LAK with a full core hole on r²SCAN geometries gives an O atom (of a hydroxyl; neighbours Ga at 1.87 Å (which has 4 O), In at 2.26 Å (6 O); H at 0.983 Å; 0.98 Å from the defect) at interstitial H (charge +1; as a hydroxyl; nearest metals Ga at 2.4 Å, Ga at 2.6 Å, In at 2.7 Å, In at 2.8 Å and Ga at 2.9 Å) in amorphous InGaZnO4 (cooled at 270 K/ps) (1 eV broadening, energy scale calibrated to ZnO's measured peak) (remark: not checked against measurements; a learned potential made the glass) an O K-edge absorption cross section at the 1st of 2 peaks of 0.93 Mb and a cross section at the 2nd of 2 maxima in the O K-edge NEXAFS of 1.69 Mb.